Calculated properties

PBE+D3(BJ) run on Nb4FeSe8 (C2/m) finished: lattice constant a = 24.97 Å, lattice constant b = 3.430 Å, lattice constant c = 5.913 Å, density = 7.141 g/cm³, mean distance to the nearest neighbour = 2.496 Å, β of the conventional cell = 103.4 °